First-principles data

baddeleyite-type HfO2, interstitial Cu paired with Si at the Hf position, charge +2, spin 1/2, about C1 symmetry, nucleus: Si with 5 O at 1.65 to 1.84 Å and 1 Cu at 2.52 Å, part of the defect, 2.52 Å from the atom with the most spin by r2SCAN on HSE06 geometries => net spin on the atom (in its Voronoi cell) -0.004 electrons